wurtzite AlN (space group P63mc, no. 186), Y–Zn complex (Y_Al–Zn_Al), charge 0, spin 1/2, about Cs symmetry, nucleus: N with 2 Al at 1.86 to 1.87 Å, 1 Zn at 2.07 Å and 1 Y at 2.17 Å, with the most spin / HSE06 / ¹⁴N A-tensor eigenvalue of smallest magnitude -6.43 MHz / intermediate-magnitude principal value of the ¹⁴N hyperfine tensor -6.85 MHz / largest-magnitude principal component of the nitrogen-14 hyperfine interaction 83.5 MHz / core-polarization contribution to the ¹⁴N isotropic hyperfine coupling constant -30.0 MHz
hexagonal GaN, Pd-for-Ga substitution, charge -1, spin 1, about Cs symmetry, nucleus: N with 3 Ga at 1.90 to 1.91 Å and 1 Pd at 2.14 Å, 2.14 Å from the atom with the most spin / HSE06 / ¹⁴N A-tensor eigenvalue of smallest magnitude 11.2 MHz / intermediate-magnitude principal value of the ¹⁴N hyperfine tensor 12.2 MHz / largest-magnitude principal component of the nitrogen-14 hyperfine interaction 27.2 MHz / core-polarization contribution to the ¹⁴N isotropic hyperfine coupling constant -5.37 MHz
cubic BN, Mg–vacancy complex (Mg_B–V_N), charge -1, spin 1/2, about Cs symmetry, nucleus: N with 4 B at 1.54 to 1.58 Å, 1.54 Å from the atom with the most spin, mean of 2 alike / HSE06 / ¹⁴N A-tensor eigenvalue of smallest magnitude 4.72 MHz / intermediate-magnitude principal value of the ¹⁴N hyperfine tensor 4.84 MHz / largest-magnitude principal component of the nitrogen-14 hyperfine interaction 10.1 MHz / core-polarization contribution to the ¹⁴N isotropic hyperfine coupling constant -0.82 MHz